Calculated properties

When a substitutional Ge impurity at the B site (GeB) in a sheet of BN (boron nitride) (site fraction 1/16) is calculated with hybrid DFT (HSE06) (remark: doubtful), the conduction band minimum below the vacuum level is 3.57 eV.